monoclinic RuSbAs [P2/m, No. 10]
functional: HSE06
calculated band gap: 0.32 eV

tetragonal In4TiSc3 [P4/mmm, No. 123]
functional: r2SCAN
calculated band gap: 0.00 eV

tetragonal Nb5TaSb2 [P-4m2, No. 115]
functional: r2SCAN
calculated band gap: 0.00 eV

Li2SrBe4O6 [P4/ncc]
functional: HSE06
calculated band gap: 7.25 eV

rhombohedral Ag3PS3 [R3c, No. 161]
functional: HSE06
calculated band gap: 2.06 eV

tetragonal TiMgAg2Se4 [I-4, No. 82]
functional: HSE06
calculated band gap: 2.03 eV

tetragonal V2AmYO8 [I-4m2, No. 119]
functional: HSE06
calculated band gap: 2.88 eV

cubic FeCeBa2O6 [Fm-3m, No. 225]
functional: HSE06
calculated band gap: 0.00 eV